First-principles data

Calculations on a bilayer of α-In2Se3-type Ga2Te3 (fourfold side up) on α-In2Se3-type Ga2Te3 (fourfold side down) in AbBcA CaBbC stacking (sites lettered from the bottom, anions in capitals) with optB86b-vdW (remark: not checked against measurements; rough, as the gap is nearly or fully closed; a layer's own planes slip at some shifts, so it may keep its form only by symmetry; a layer's own planes begin to slip between the stable stackings; sensitive to the choice of valence shells) yield a ΔE vs. AbBcA BcAaB stacking of 24.19 meV per unit cell.